DFT results

We ran hybrid DFT (HSE06) on F on O's site next to N on O's site in wurtzite ZnO (P63mc) (in its lowest form at each charge) (remark: not checked against measurements) and found that its change in defect formation energy at -1.5% volumetric strain under hydrostatic deformation, charge state 0 is 75 meV, its change in defect formation energy at +1.5% volumetric strain under hydrostatic deformation, charge state 0 is -78 meV, its formation energy at -2% (001) biaxial strain relative to the unstrained crystal, q = 0 is 103 meV, its formation energy at +2% (001) biaxial strain relative to the unstrained crystal, q = 0 is -125 meV, its ΔE_form (-1% strain, uniaxial stress ∥ [100], q = 0, most stable orientation) is 12 meV and its ΔE_form (+1% strain, uniaxial stress ∥ [100], q = 0, most stable orientation) is -18 meV.
When As on Si's site next to a vacancy of Si in diamond cubic Si (Fd-3m) (in its lowest form at each charge) is calculated with hybrid DFT (HSE06), the shift of the defect formation energy on -1.5% hydrostatic volume change, q = +1, Fermi level pinned at the valence band maximum is -121 meV, the shift of the defect formation energy on +1.5% hydrostatic volume change, q = +1, Fermi level pinned at the valence band maximum is 89 meV, the E_f(ε) − E_f(0) for charge state q = +1 with EF at the VBM, biaxial strain ε = -2% in the (001) plane, most favorable orientation is -423 meV, the E_f(ε) − E_f(0) for charge state q = +1 with EF at the VBM, biaxial strain ε = +2% in the (001) plane, most favorable orientation is 181 meV, the change in defect formation energy at -1% strain under uniaxial stress along [110] for charge state +1, most favorable orientation, Fermi level at the VBM is -114 meV and the change in defect formation energy at +1% strain under uniaxial stress along [110] for charge state +1, most favorable orientation, Fermi level at the VBM is 12 meV.
We ran DFT-PBEsol on palladium at a substitutional site in 3C-Ag (remark: this method missed its lab check) and found that its ΔE^f (hydrostatic, ΔV/V0 = -1.5%) is -30 meV, its ΔE^f (hydrostatic, ΔV/V0 = +1.5%) is 30 meV, its formation energy shift under -2% in-plane biaxial strain on (111) is -22 meV, its formation energy shift under +2% in-plane biaxial strain on (111) is 66 meV, its ΔE^f (σ ∥ [100], ε = -1%) is -2 meV and its ΔE^f (σ ∥ [100], ε = +1%) is 5 meV.
We ran hybrid DFT (HSE06) on a defect pair of a fluorine atom occupying an oxygen lattice site and a nitrogen atom occupying an oxygen lattice site in MgO (Fm-3m, no. 225) (in its lowest form at each charge) (remark: not checked against measurements) and found that its change in defect formation energy at -1.5% volumetric strain under hydrostatic deformation, charge state 0 is 84 meV, its change in defect formation energy at +1.5% volumetric strain under hydrostatic deformation, charge state 0 is -84 meV, its strain-induced change in formation energy of the defect in charge state 0, most favourable orientation, (001) biaxial strain of -2% is 137 meV, its strain-induced change in formation energy of the defect in charge state 0, most favourable orientation, (001) biaxial strain of +2% is -161 meV, its ΔE_form (-1% strain, uniaxial stress ∥ [110], q = 0, most stable orientation) is 32 meV and its ΔE_form (+1% strain, uniaxial stress ∥ [110], q = 0, most stable orientation) is -38 meV.
We ran hybrid DFT (HSE06) on a defect pair of a silicon atom occupying a gallium lattice site and interstitial hydrogen in zinc-blende GaP (F-43m, no. 216) (in its lowest form at each charge) (remark: the pair may not be bound; not checked against measurements) and found that its shift of the defect formation energy on -1.5% hydrostatic volume change, q = +2, Fermi level pinned at the valence band maximum is 79 meV, its shift of the defect formation energy on +1.5% hydrostatic volume change, q = +2, Fermi level pinned at the valence band maximum is -77 meV, its E_f(ε) − E_f(0) for charge state q = +2 with EF at the VBM, biaxial strain ε = -2% in the (001) plane, most favorable orientation is 244 meV, its E_f(ε) − E_f(0) for charge state q = +2 with EF at the VBM, biaxial strain ε = +2% in the (001) plane, most favorable orientation is 110 meV, its change in defect formation energy at -1% strain under uniaxial stress along [110] for charge state +2, most favorable orientation, Fermi level at the VBM is 133 meV and its change in defect formation energy at +1% strain under uniaxial stress along [110] for charge state +2, most favorable orientation, Fermi level at the VBM is 2 meV.
We ran DFT-PBEsol on an aluminum atom occupying a nickel lattice site in fluorite-type NiSi2 (remark: not checked against measurements) and found that its ΔE^f (hydrostatic, ΔV/V0 = -1.5%) is 190 meV, its ΔE^f (hydrostatic, ΔV/V0 = +1.5%) is -187 meV, its formation energy shift under -2% in-plane biaxial strain on (001) is 259 meV, its formation energy shift under +2% in-plane biaxial strain on (001) is 16 meV, its ΔE^f (σ ∥ [100], ε = -1%) is 38 meV and its ΔE^f (σ ∥ [100], ε = +1%) is -6 meV.
We ran hybrid DFT (HSE06) on a defect pair of a silicon atom occupying an aluminum lattice site and an aluminum vacancy in w-AlN (in its lowest form at each charge) (remark: not checked against measurements) and found that its shift of the defect formation energy on -1.5% hydrostatic volume change, q = -1, Fermi level pinned at the valence band maximum is 13 meV, its shift of the defect formation energy on +1.5% hydrostatic volume change, q = -1, Fermi level pinned at the valence band maximum is -27 meV, its strain-induced shift in formation energy under -2% in-plane biaxial strain on (001), q = -1, EF = E_VBM is 192 meV, its strain-induced shift in formation energy under +2% in-plane biaxial strain on (001), q = -1, EF = E_VBM is -343 meV, its change in defect formation energy at -1% strain under uniaxial stress along [100] for charge state -1, most favorable orientation, Fermi level at the VBM is 19 meV and its change in defect formation energy at +1% strain under uniaxial stress along [100] for charge state -1, most favorable orientation, Fermi level at the VBM is -77 meV.
When an yttrium atom occupying a nickel lattice site in MnP-type NiSi is calculated with DFT-PBEsol (remark: not checked against measurements), the ΔE^f (hydrostatic, ΔV/V0 = -1.5%) is 376 meV, the ΔE^f (hydrostatic, ΔV/V0 = +1.5%) is -364 meV, the formation energy shift under -2% in-plane biaxial strain on (001) is 110 meV, the formation energy shift under +2% in-plane biaxial strain on (001) is -240 meV, the ΔE^f (σ ∥ [100], ε = -1%) is 34 meV and the ΔE^f (σ ∥ [100], ε = +1%) is -35 meV.
We ran hybrid DFT (HSE06) on interstitial hydrogen in 3C-SiC (in its lowest form at each charge) (remark: not checked against measurements) and found that its shift of the defect formation energy on -1.5% hydrostatic volume change, q = +1, Fermi level pinned at the valence band maximum is 40 meV, its shift of the defect formation energy on +1.5% hydrostatic volume change, q = +1, Fermi level pinned at the valence band maximum is -40 meV, its E_f(ε) − E_f(0) for charge state q = +1 with EF at the VBM, biaxial strain ε = -2% in the (001) plane, most favorable orientation is 130 meV, its E_f(ε) − E_f(0) for charge state q = +1 with EF at the VBM, biaxial strain ε = +2% in the (001) plane, most favorable orientation is 34 meV, its change in defect formation energy at -1% strain under uniaxial stress along [110] for charge state +1, most favorable orientation, Fermi level at the VBM is 63 meV and its change in defect formation energy at +1% strain under uniaxial stress along [110] for charge state +1, most favorable orientation, Fermi level at the VBM is -7 meV.
When a carbon atom occupying a nitrogen lattice site in sinoite (Si2N2O) (in its lowest form at each charge) is calculated with hybrid DFT (HSE06) (remark: not checked against measurements), the shift of the defect formation energy on -1.5% hydrostatic volume change, q = +1, Fermi level pinned at the valence band maximum is 28 meV, the shift of the defect formation energy on +1.5% hydrostatic volume change, q = +1, Fermi level pinned at the valence band maximum is -44 meV, the strain-induced shift in formation energy under -2% in-plane biaxial strain on (001), q = +1, EF = E_VBM is -73 meV, the strain-induced shift in formation energy under +2% in-plane biaxial strain on (001), q = +1, EF = E_VBM is -60 meV, the change in defect formation energy at -1% strain under uniaxial stress along [100], charge state +1, Fermi level at the VBM is -20 meV and the change in defect formation energy at +1% strain under uniaxial stress along [100], charge state +1, Fermi level at the VBM is 7 meV.
We ran hybrid DFT (HSE06) on a defect pair of interstitial hydrogen and interstitial hydrogen in beta-Ga2O3 (in its lowest form at each charge) (remark: not checked against measurements) and found that its change in defect formation energy at -1.5% volumetric strain under hydrostatic deformation, charge state 0 is 118 meV, its change in defect formation energy at +1.5% volumetric strain under hydrostatic deformation, charge state 0 is -112 meV, its formation energy at -2% (001) biaxial strain relative to the unstrained crystal, q = 0 is 280 meV, its formation energy at +2% (001) biaxial strain relative to the unstrained crystal, q = 0 is -235 meV, its formation energy relative to the unstrained crystal at -1% strain under [100] uniaxial stress, defect charge 0 is 58 meV and its formation energy relative to the unstrained crystal at +1% strain under [100] uniaxial stress, defect charge 0 is -54 meV.
When a germanium atom occupying a hafnium lattice site in ordered Hf0.5Zr0.5O2 (Pc, no. 7) (an ordered alloy, in its lowest form at each charge) is calculated with hybrid DFT (HSE06) (remark: not checked against measurements), the shift of the defect formation energy on -1.5% hydrostatic volume change, q = -2, Fermi level pinned at the valence band maximum is 195 meV, the shift of the defect formation energy on +1.5% hydrostatic volume change, q = -2, Fermi level pinned at the valence band maximum is -185 meV, the strain-induced shift in formation energy under -2% in-plane biaxial strain on (001), q = -2, EF = E_VBM is 318 meV, the strain-induced shift in formation energy under +2% in-plane biaxial strain on (001), q = -2, EF = E_VBM is -379 meV, the change in defect formation energy at -1% strain under uniaxial stress along [100], charge state -2, Fermi level at the VBM is 10 meV and the change in defect formation energy at +1% strain under uniaxial stress along [100], charge state -2, Fermi level at the VBM is -18 meV.
We ran hybrid DFT (HSE06) on a defect pair of an aluminum atom occupying a hafnium lattice site and a nitrogen atom occupying an oxygen lattice site in HfO2 (Pca2_1, no. 29) (in its lowest form at each charge) (remark: the supercell may bias an open shell's anisotropy; not checked against measurements) and found that its shift of the defect formation energy on -1.5% hydrostatic volume change, q = +3, Fermi level pinned at the valence band maximum is 42 meV, its shift of the defect formation energy on +1.5% hydrostatic volume change, q = +3, Fermi level pinned at the valence band maximum is -67 meV, its strain-induced shift in formation energy under -2% in-plane biaxial strain on (001), q = +3, EF = E_VBM is 144 meV, its strain-induced shift in formation energy under +2% in-plane biaxial strain on (001), q = +3, EF = E_VBM is -224 meV, its change in defect formation energy at -1% strain under uniaxial stress along [100], charge state +3, Fermi level at the VBM is 60 meV and its change in defect formation energy at +1% strain under uniaxial stress along [100], charge state +3, Fermi level at the VBM is -64 meV.
We ran hybrid DFT (HSE06) on a defect pair of interstitial oxygen and interstitial oxygen in zinc-blende Si0.5Ge0.5 (F-43m, no. 216) (an ordered alloy, in its lowest form at each charge) (remark: not checked against measurements) and found that its change in defect formation energy at -1.5% volumetric strain under hydrostatic deformation, charge state 0 is 166 meV, its change in defect formation energy at +1.5% volumetric strain under hydrostatic deformation, charge state 0 is -164 meV, its strain-induced change in formation energy of the defect in charge state 0, most favourable orientation, (001) biaxial strain of -2% is 278 meV, its strain-induced change in formation energy of the defect in charge state 0, most favourable orientation, (001) biaxial strain of +2% is -285 meV, its ΔE_form (-1% strain, uniaxial stress ∥ [110], q = 0, most stable orientation) is 7 meV and its ΔE_form (+1% strain, uniaxial stress ∥ [110], q = 0, most stable orientation) is -131 meV.
When a defect pair of a carbon interstitial and interstitial hydrogen in cubic diamond (C) (in its lowest form at each charge) is calculated with hybrid DFT (HSE06), the change in defect formation energy at -1.5% volumetric strain under hydrostatic deformation, charge state 0 is 557 meV, the change in defect formation energy at +1.5% volumetric strain under hydrostatic deformation, charge state 0 is -544 meV, the strain-induced change in formation energy of the defect in charge state 0, most favourable orientation, (001) biaxial strain of -2% is 609 meV, the strain-induced change in formation energy of the defect in charge state 0, most favourable orientation, (001) biaxial strain of +2% is -1602 meV, the ΔE_form (-1% strain, uniaxial stress ∥ [110], q = 0, most stable orientation) is 144 meV and the ΔE_form (+1% strain, uniaxial stress ∥ [110], q = 0, most stable orientation) is -428 meV.
When a hafnium atom occupying an yttrium lattice site in cubic Y2O3 (in its lowest form at each charge) is calculated with hybrid DFT (HSE06) (remark: the supercell may bias an open shell's anisotropy; not checked against measurements), the change in defect formation energy at -1.5% volumetric strain under hydrostatic deformation, charge state 0 is -70 meV, the change in defect formation energy at +1.5% volumetric strain under hydrostatic deformation, charge state 0 is 66 meV, the strain-induced change in formation energy of the defect in charge state 0, most favourable orientation, (001) biaxial strain of -2% is -91 meV, the strain-induced change in formation energy of the defect in charge state 0, most favourable orientation, (001) biaxial strain of +2% is 92 meV, the ΔE_form (-1% strain, uniaxial stress ∥ [110], q = 0, most stable orientation) is -40 meV and the ΔE_form (+1% strain, uniaxial stress ∥ [110], q = 0, most stable orientation) is -2 meV.